Rh3Co4Ni in Pm by SevenNet-l3i5 (machine-learned potential) → formation energy per atom 0.0 eV/atom
TiCoPtAl in F$\bar{4}$3m by RPA@PBEsol (remark: doubtful: it includes the strain energy of another functional's geometry) → formation energy per atom -0.8 eV/atom
CdAg3 in Pm-3m by RPA@r2SCAN → formation energy per atom -0.1 eV/atom
LuVN2 in P63/mmc by optB88-vdW → formation energy per atom -1.7 eV/atom
Mn$_{3}$Ga$_{2}$Si in Cmmm by PBEsol → formation energy per atom -0.2 eV/atom
TiFe$_{3}$Ga$_{2}$ in P4/mmm by PBEsol → formation energy per atom -0.3 eV/atom
Pt7Pd2 in P-62m by LDA (remark: doubtful: it includes the strain energy of another functional's geometry) → formation energy per atom 0.1 eV/atom
Zn$_{2}$GeTe$_{4}$ in I$\bar{4}$2m by PET-OMAD-S (machine-learned potential) → formation energy per atom -0.2 eV/atom
Ca2MgCu4Ga3 in P-4m2 by HSE06 (remark: doubtful: it includes the strain energy of another functional's geometry) → formation energy per atom -0.3 eV/atom
CdGa$_{4}$P$_{4}$S in R3m by BEEF-vdW (remark: doubtful: it includes the strain energy of another functional's geometry) → formation energy per atom -0.5 eV/atom
MoIr$_{3}$Pt$_{4}$ in I4/mmm by LAK → formation energy per atom 0.0 eV/atom
Zr4N in Pm-3m by r2SCAN → formation energy per atom -0.8 eV/atom
Ga$_{7}$P$_{2}$Bi$_{2}$Sb$_{3}$ in R3m by optPBE-vdW → formation energy per atom -0.1 eV/atom
Rb$_{2}$Al$_{2}$Se$_{3}$S in Pm by LDA → formation energy per atom -1.2 eV/atom
BeCu2TiTe4 in I-4 by PET-MAD-S 1.6 (machine-learned potential) → formation energy per atom -0.4 eV/atom
Sc$_{2}$Ge$_{3}$ in Immm by PBEsol → formation energy per atom -0.7 eV/atom